First-principles data

At the r2SCAN level, NZP-type CsHf₂P₃O₁₂ shows an EFG V_zz (Cs) of -11.6 ×10²¹ V/m², an asymmetry parameter of the electric field gradient at Cs of 0.00, a size of the Cs NMR quadrupolar coupling C_Q of 0.965 MHz, a highest zero-field quadrupole resonance frequency of the Cs nuclei of 0.207 MHz, an EFG V_zz (Hf) of -7.71 ×10²¹ V/m² and an asymmetry parameter of the electric field gradient at Hf of 0.00.